Within HSE06, a neutral Ga-on-Mg antisite defect (Ga_Mg) in Ga₃LaMg₄ in P4/mmm (32 atoms per supercell) is found to have a density of states within about 0.4 eV of the Fermi energy of 0.262 states/eV per atom.
A neutral Ir vacancy defect (Vac_Ir) (4-fold site) in B₂CoIr₅Mg₂ in P4/mbm (40 atoms per supercell) was studied in N12, where its density of states within about 0.4 eV of the Fermi energy equals 0.608 states/eV per atom, its DOS spin polarization near EF equals -27.61 %, its M_tot per cell equals 8.654 μ_B and its largest local spin magnetic moment μ_spin equals 1.658 μ_B.
Al₃GaIr₂Zr₂ in Cm was studied in r²SCAN, where its density of states within about 0.4 eV of the Fermi energy equals 0.457 states/eV per atom and its mixing energy relative to ZrIrGa₂ and ZrIrAl₂ in the Cmcm structure equals -2.826 meV/atom.
Within HSEsol, a neutral Zn vacancy defect (Vac_Zn) (site 2 of 3) in Ba₂PdPt₃Zn₄ in P4̄m2 (30 atoms per supercell) is found to have a density of states within about 0.4 eV of the Fermi energy of 0.248 states/eV per atom.
Al₂Co in P4/mmm was studied in HSEsol, where its density of states within about 0.4 eV of the Fermi energy equals 0.292 states/eV per atom.
Within r²SCAN, a S dopant on a Se site (S_Se) (site 4 of 7) in Mo₃Se₇TeV in P3m1 (1-in-21 replacement) is found to have a density of states within about 0.4 eV of the Fermi energy of 0.181 states/eV per atom, a DOS spin polarization near EF of -8.65 %, a M_tot per cell of 3.021 μ_B and a largest local spin magnetic moment μ_spin of 1.078 μ_B.
Within r2SCAN+rVV10, a neutral Mo-on-Se antisite (next to 2 Mo and 1 Nb) in NbMoS2Se2 in P-1 (24-atom cell) is found to have a density of states within about 0.4 eV of the Fermi energy of 0.380 states/eV per atom.
Within r²SCAN, an Ag dopant on an Ir site (Ag_Ir) (4-fold site) in CuIr₃La₂P₄ in C222 (1-in-9 replacement) is found to have a density of states within about 0.4 eV of the Fermi energy of 0.334 states/eV per atom.
Within optB86b-vdW, Sn substituting for Mg in Mg2PdNi in P4/mmm (1 in 16) is found to have a density of states within about 0.4 eV of the Fermi energy of 0.409 states/eV per atom.
Within r2SCAN+SOC, a neutral P vacancy in RhP3 in Im-3 (32-atom cell) is found to have a density of states within about 0.4 eV of the Fermi energy of 0.168 states/eV per atom.
Within TM, C₂N₅Nb₆W in P1 is found to have a density of states within about 0.4 eV of the Fermi energy of 0.311 states/eV per atom.
Within HSEsol, CoLa₆Zn₂ in P6̄2m is found to have a density of states within about 0.4 eV of the Fermi energy of 0.912 states/eV per atom.
Within PBEsol, a neutral Cu-on-Si antisite defect (Cu_Si) (site 1 of 2) in Cu₂Si in P6̄2m (27 atoms per supercell) is found to have a density of states within about 0.4 eV of the Fermi energy of 0.269 states/eV per atom.
A Ta dopant on a Hf site (Ta_Hf) in GaHfPt in P6̄2c (1-in-12 replacement) was studied in r²SCAN, where its density of states within about 0.4 eV of the Fermi energy equals 0.293 states/eV per atom.
Within PBEsol, Al₄Cu₅ in I4/mmm is found to have a density of states within about 0.4 eV of the Fermi energy of 0.313 states/eV per atom.
A neutral Nb-on-Ta antisite defect (Nb_Ta) (site 3 of 3) in C₃Nb₂Ta₃Ti in P3m1 (36 atoms per supercell) was studied in LDA, where its density of states within about 0.4 eV of the Fermi energy equals 0.557 states/eV per atom.